Simulation summary

Within DFT-r2SCAN, the palladium platinum aluminum germanide Pd2Pt2Al3Ge (space group P1) (remark: doubtful: it includes the strain energy of another functional's geometry) is found to have an energy of mixing from Pd4Al3Ge and Pt4Al3Ge in the R3 structure of -18.92 meV/atom.